Computed values

compound  system  theory  remark  result
a-SiO2 with a surface OH coverage of 4.1 per nm²  NH3 adsorbed on a full inhibitor layer of bis(dimethylamino)dimethylsilane (bound by SiMe2(NMe2)2 + H* → SiC4H12N* + C2H7N; 2.1 per nm²), 1.45 nm² surface unit cell, gas-phase pressure of 10 Pa  transition-state theory on r2SCAN+rVV10  this method missed its lab check on layers' densities and losses; one patch of a glass that a learned potential made; the slab has a lower form  log10 of the equilibrium fractional coverage by the intact molecule, ignoring reactions (250 °C) -7.8
otherwise hydrogen-terminated Si(001) 2x1 surface  reaction CH3* + H* → CH4(g) (recombinative desorption) at neighbouring atoms of two dimers in one row (Si-CH3 and Si-H), 2.36 nm² supercell  ωB97M-V//r2SCAN+rVV10 with a CCSD(T) cluster correction  r2SCAN+rVV10 missed its lab check on barriers; a state with two lone dangling bonds may have a lower, spin-polarized form  activation barrier 3.44 eV
low-density a-InGaZnO4 (ρ = 4.75 g/cm³)  Ga atom (bonded to 4 O; 3.10 Å from the defect) at interstitial H (charge +1; as a hydroxyl; nearest metals Ga at 2.2 Å, Zn at 2.3 Å, Zn at 2.4 Å, In at 3.1 Å and Ga at 3.1 Å)  LAK on r2SCAN geometries  such values missed their lab check; a learned potential made the glass; includes a lasting rearrangement of the glass; the sign means little, as η is near 1  quadrupole coupling C_Q of ⁷¹Ga 14.6 MHz
baddeleyite-type HfO2  Se substituting for O, on O bonded to 3 Hf at 2.08 Å on average, magnetization 1 μB per cell at charge +1 and 0 μB per cell at charge 0  HISS  it has rearranged away from the named sites; one charge is never the lowest (negative U); such barriers missed their lab check, and real ones can be far lower  classical capture barrier from the configuration-coordinate curves (electron capture at charge +1) 1.19 eV; Marcus capture barrier (electron capture at charge +1) 1.69 eV
the reaction Ru(C2H5)Cp(CO)2* → Ru(C2H5)Cp(CO)* + CO* on Ru(0001) precovered with 3.1 C2H5 per nm²  1.59 nm² cell  harmonic transition-state theory on r2SCAN+rVV10//rev-vdW-DF2  the same calculation in rev-vdW-DF2 missed its lab check on clean surfaces' barriers; the barrier may be too high, as the path starts above the reactants' lowest state; may be too fast, as any rise to the separated fragments isn't counted  log10 of the forward rate constant in s⁻¹ (200 °C) 7.1; log10 of the forward rate constant in s⁻¹ (300 °C) 8.3; log10 of the forward rate constant in s⁻¹ (400 °C) 9.0; log10 of the reaction probability per collision from the gas (300 °C, if the layer doesn't block it) 0.0
4H-SiC  Cd substituting for Si, 4H phase, 1×10²⁰ cm⁻³ defects on Si h sites, charge state -2, without free-carrier scattering, orientationally averaged  PBEsol (partly with r2SCAN force constants) + T-matrix and Boltzmann transport  the same calculation in r2SCAN missed its lab check on dopants that give free carriers; the defect's scattering is probably a little low; from a small supercell, whose images affect the defect strongly  lattice thermal conductivity at 300 K (free paths limited by boundaries to 20 nm) 24.8 W/(m K); lattice thermal conductivity at 300 K (free paths limited by boundaries to 100 nm) 52.1 W/(m K); lattice thermal conductivity at 300 K (free paths limited by boundaries to 1000 nm) 82.8 W/(m K)
GaMe3 adsorbed on β-Si3N4(0001) with 6.0 NH2 and 6.0 NH per nm²  non-dissociative adsorption, θ = 0.67 nm⁻²  r2SCAN+rVV10  not checked against measurements  adsorption energy (negative if bound) -1.07 eV
reaction MoF6(g) + 3/4 Si2Cl6(g) + 9/4 H2(g) → Mo(s) + 3/2 SiF4(g) + 9/2 HCl(g)  -  RPBE//rev-vdW-DF2  this method missed its lab check, putting depositions too far uphill  electronic reaction energy -2.80 eV; reaction free energy with each gas at 1 bar (200 °C) -4.18 eV; reaction free energy with each gas at 1 bar (300 °C) -4.47 eV; reaction free energy with each gas at 1 bar (400 °C) -4.75 eV
bare α-Al2O3(0001)  surface Al atom (bonded to 3 O, and to Br of the adsorbate; 0.5 Å above the adsorbate-free surface's top heavy atom) beside reacted HBr (split into Br (on Al) and H (on O)), coverage 0.73 per nm²  HSE06 ΔSCF on r2SCAN+rVV10 geometries  its lab check passed, but had no case like this; its calibration, in a metal, may not carry over; other products may be lower  core-level Al 2p3/2 binding energy (from the vacuum level of the adsorbate-free surface, calibrated to one measured line) 78.63 eV